First-principles data

rutile SnO2, O-site F paired with Sn-site In, charge 0, atom: O with 2 Sn at 2.02 to 2.04 Å and 1 In at 2.14 Å, 2.1 Å from the defect; r2SCAN meta-GGA; ground-state q_Bader(O): -1.28 e; change in O Bader charge relative to the perfect crystal: 0.01 e
ZnGaInO4 [P2/m], antisite In on the Zn sublattice, Ga and Zn ordered in rows, charge +1, atom: O with 2 Ga at 1.94 to 1.95 Å, 1 Zn at 2.07 Å and 1 In at 2.25 Å, 2.2 Å from the defect; r2SCAN meta-GGA; ground-state q_Bader(O): -1.30 e; change in O Bader charge relative to the perfect crystal: 0.00 e
trimethylsilylated α-cristobalite SiO2(101) (2.4 OSiMe3/nm², 2.4 OH/nm²), O atom (in a molecule with no bond to the surface; bonded to H and C; donating an H bond to O) of intact adsorbed acetic acid, 0.61 nm⁻² coverage; r2SCAN on r2SCAN+rVV10 geometries (remark: one of several forms of this termination; at best metastable, as a reacted form is lower); Bader atomic charge q(O) in the electronic ground state: -1.25 e; Bader charge of O with the core hole (hole charge included): -0.77 e; Bader electron gain ΔN of the adsorbate in response to core ionization (overestimates the transferred charge): 0.11
tetragonal GeO2, Ge-site Ta, charge +1, atom: O with 2 Ge at 1.89 Å and 1 Ta at 1.97 Å, 2.0 Å from the defect; r2SCAN meta-GGA; ground-state q_Bader(O): -1.27 e; change in O Bader charge relative to the perfect crystal: 0.02 e
ordered Hf0.5Zr0.5O2 [Pc], Zr-site Al, polar orthorhombic phase, alternating Hf/Zr (001) layers, charge state -1; r2SCAN meta-GGA; average Bader charge of 2 O atoms 1.9 Å from the defect center: -1.42 e; average Bader charge of 3 O atoms 2.0 Å from the defect center: -1.41 e; O Bader charge (one atom, 2.1 Å from the defect center): -1.38 e; O Bader charge (one atom, 2.8 Å from the defect center): -1.27 e; Hf Bader charge (one atom, 3.2 Å from the defect center): 2.65 e; O Bader charge (one atom, 3.2 Å from the defect center): -1.31 e
adsorbate-free Si(100) with buckled Si-Si dimers in a p(2×2) arrangement, O atom (bonded to C, and to Si of the surface; O-C 1.31 Å, O-surface Si 1.83 Å) of intact adsorbed Cr(CO)6, 0.85 nm⁻² coverage; r2SCAN on r2SCAN+rVV10 geometries (remark: less sure, as electrons probably drifted into a level that the hole pulls down); Bader charge of O with the core hole (hole charge included): -0.82 e; Bader electron gain ΔN of the adsorbate in response to core ionization (overestimates the transferred charge): 0.35
clean TiN(100) surface, O atom (bonded to H and C; donating an H bond to N) of intact adsorbed acetic acid, 0.86 nm⁻² coverage; r2SCAN on r2SCAN+rVV10 geometries; Bader atomic charge q(O) in the electronic ground state: -1.26 e
OH-terminated m-ZrO2(-111) (4.5 bridging OH nm⁻²), surface O atom (bonded to H and Zr, and to Si of the adsorbate; donating an H bond to I; 0.7 Å above the adsorbate-free surface's top heavy atom) beside reacted SiH2I2 (split into SiH2 (on O and Zr), I (on Zr) and I (with no bond to the surface)), 0.75 nm⁻² coverage; r2SCAN on r2SCAN+rVV10 geometries (remark: other products may be lower); Bader atomic charge q(O) in the electronic ground state: -1.48 e; Bader charge of O with the core hole (hole charge included): -0.91 e